[DFT-r2SCAN] NiAl2O4 (nickel aluminum oxide) in I4_1/amd, tetragonal, point defect Pd_Al, substitution level 1/8 (remark: doubtful: it includes the strain energy of another functional's geometry): substitutional energy = 5.62 eV
[r2SCAN+rVV10] MnPdCu4 in F-43m: electronic density of states near the Fermi level (within about 0.4 eV) = 0.409 states/eV per atom, spin polarization around the Fermi energy = -14.66 %, largest local spin magnetic moment μ_spin = 4.317 Bohr magnetons
[DFT-r2SCAN] TlCdInBr6 in P312, (11-20) surface, 10.5 Å film: EA = 3.99 eV
[DFT-r2SCAN] In2Ga2AlN5 in Cm, neutral Ga interstitial, 30-atom cell: largest atomic shift in the host crystal = 0.976 angstrom